Computed values

Ba4Sr5 (P6_3/mcm, hexagonal) by DFT (r2SCAN) => magnetisation 0.003 T, spin polarisation at Fermi level 12 %
NaMgZnF6 (P4_2nm, tetragonal) by DFT (r2SCAN) => magnetisation 0.11 T, spin polarisation at Fermi level -100 %